Within r²SCAN+rVV10, the etch step (*Si)2(*SiCl)SiCl + H2O(g) + H2O(g) → (*Si)2(*SiCl)Si(OH) + HCl(g) + H2O(g) (H2O replacing Cl, with a second H2O as the proton's relay) on Si(100)-(2×1), with one Cl on each dimer atom (1.18 nm² cell) is found to have a change in the cell's outward dipole (after the step, with any gaseous product gone, from the surface before the step) of 0.09 e Å.
The etch step (*N)2SiF2 + HF(g) + iPrOH(g) → (*N)SiF3 + *NH + CH3(CH(CH3)(OH))(g) (HF breaking the Si-N back bond, with iPrOH as the proton's relay; once the site has reacted with 1 HF; the site also has a dative bond to *NH2) on β-Si3N4(0001) with 6.0 NH2 and 6.0 NH per nm² (1.50 nm² cell) was studied in r²SCAN+rVV10, where its change in the cell's outward dipole (after the step, with any gaseous product gone, from the surface before the step) equals 0.05 e Å.
The etch step (*Ge)(*GeH)(*Si)SiH + H2O(g) → (*GeH)(*Si)SiH(OH) + *GeH (H2O breaking the Si-Ge back bond) on Si0.5Ge0.5(100)-(2×1), with one H on each dimer atom (at the Si that starts bonded to H at 1.49, Si at 2.36, Ge at 2.40 and Ge at 2.45 Å, whose 2.40 Å bond breaks, 1.22 nm² cell) was studied in r²SCAN+rVV10 (remark: one random arrangement of the alloy), where its change in the cell's outward dipole (at the transition state, from the surface before the step) equals 0.24 e Å, its Hirshfeld charge of the reacting Ge atom (at the transition state) equals -0.07 e, its Hirshfeld charge of the reacting Si atom (at the transition state) equals 0.18 e, its Hirshfeld charge of the reacting O atom (at the transition state) equals -0.15 e, its Hirshfeld charge of the reacting H atom (at the transition state) equals 0.08 e and its change in the cell's outward dipole (with the products adsorbed, from the surface before the step) equals 0.15 e Å.
The etch step (*O)3Si(CH3) + H2O(g) → (*O)2Si(CH3)(OH) + *OH (H2O breaking the Si-O back bond) on α-cristobalite SiO2(101) with 4.9 Si-CH3 per nm² (in-plane cell area of 1.63 nm²) was studied in r²SCAN+rVV10, where its change in the cell's outward dipole (with the products adsorbed, from the surface before the step) equals 0.22 e Å.